When Ca₂ScRuO₆ (space group Fm3̄m) is calculated with r2SCAN meta-GGA (remark: not the ground state), the maximum local spin moment is 1.757 μB. When CaHgBr2 (space group R-3m) (on the lattice of CaHgI2) is calculated with r2SCANh, the calculated direct band gap is 4.750 eV. We ran DFT (PBEsol) on ScAl2BN4 (space group Pm) and found that its average electronic part of the relative permittivity is 5.796 and its n<sub>∞</sub> (orientational average) is 2.408. We ran MACE-MPA-0 (machine-learned potential) on Bi<sub>2</sub>TaNbO<sub>8</sub> (space group P2) and found that its isotropic aggregate V<sub>S</sub> is 2.333 km s⁻¹ and its Debye characteristic temperature from elastic data is 322.6 K.